Computed values

- Cu3Au-type Ir$_3$V, point defect Ga$_{\mathrm{Ir}}$, 1 out of 24: vdW-DF2 density of states within about 0.4 eV of the Fermi level 0.755 states/eV per atom
- Sc3AgIn2 (space group P4/mmm), neutral Ag vacancy, 24-atom cell: r2SCAN density of states within about 0.4 eV of the Fermi level 0.778 states/eV per atom
- tetragonal intermetallic Pt$_8$Ga (space group I4/mmm, No. 139), point defect Ag$_{\mathrm{Pt}}$ (next to 2 Ga and 10 Pt), 1 out of 24: r2SCAN density of states within about 0.4 eV of the Fermi level 0.872 states/eV per atom
- tetragonal calcium rhodium nitride CaRhN (space group P4$_2$/mmc, No. 131), point defect Ir$_{\mathrm{Rh}}$, 1 out of 8: r²SCAN+SOC density of states within about 0.4 eV of the Fermi level 0.377 states/eV per atom